First-principles data

[r²SCAN+rVV10] Rb2LiCaBr5 in Cmc2_1: density of states effective mass for electrons = 1.5 m_0, effective density of states in the conduction band at 300 K = 4.7e+19 per cm³, energy of the next conduction band above the lowest one = 0.00 eV, effective hole mass = 4.5 m_0, hole DOS mass mdh = 5.8 m_0, effective density of states in the valence band at 300 K = 3.5e+20 per cm³
[r²SCAN] Zn3(BO3)2 in C2/c: density of states effective mass for electrons = 0.44 m_0, effective density of states in the conduction band at 300 K = 7.4e+18 per cm³, energy of the next conduction band above the lowest one = 1.19 eV, effective hole mass = 4.4 m_0, hole DOS mass mdh = 5.2 m_0, effective density of states in the valence band at 300 K = 3e+20 per cm³
[r²SCAN] Ra2CuWO6 in I4/mmm: density of states effective mass for electrons = 8.3 m_0, effective density of states in the conduction band at 300 K = 6e+20 per cm³, ΔE to next CB (same spin) = 1.76 eV, effective hole mass = 2.6 m_0, hole DOS mass mdh = 12 m_0, effective density of states in the valence band at 300 K = 1.1e+21 per cm³
[r²SCAN+U] RbMoO(PO4)Cl in P4/nmm: density of states effective mass for electrons = 10 m_0, effective density of states in the conduction band at 300 K = 8.4e+20 per cm³, ΔE to next CB (same spin) = 0.00 eV, effective hole mass = 6.6 m_0, hole DOS mass mdh = 7.6 m_0, effective density of states in the valence band at 300 K = 5.3e+20 per cm³